First-principles data

- luzonite-type In0.25Ga0.75N, +2% uniaxial strain parallel to [110]: LDA volume 12.4 Å³/atom